The etch step (*Si)GeH2(OH) + H2O(g) → *SiH + GeH2(OH)2(g) (H2O breaking the last Ge-Si back bond) on Si(111), with one H on each top Si atom (1.15 nm² cell) was studied in r2SCAN+rVV10 (remark: its k-points omit Γ, so the gap may be too wide; the reference surface relaxed to a lower form), where its position of the slab's highest filled level prior to reaction, with the vacuum level set to zero equals -5.31 eV, its slab LUMO energy vs. vacuum before the reaction step equals -3.88 eV and its E$_{HOMO}$ − E$_{vac}$ of the slab (after the step, any gaseous product desorbed) equals -5.05 eV. Within r2SCAN+rVV10, the etch step (*O)2SiF2 + HBr(g) → (*O)SiBrF2 + *OH (HBr breaking the Si-O back bond; once the site has reacted with 1 HF) on hydroxylated α-cristobalite SiO$_2$(101) (4.9 OH/nm², single silanols) (A$_{cell}$ = 1.63 nm²) is found to have a position of the slab's highest filled level prior to reaction, with the vacuum level set to zero of -8.20 eV, a slab LUMO energy vs. vacuum before the reaction step of -1.59 eV and an out-of-plane dipole change per cell at the transition state (relative to the surface before reaction, positive outwards) of -0.30 e Å.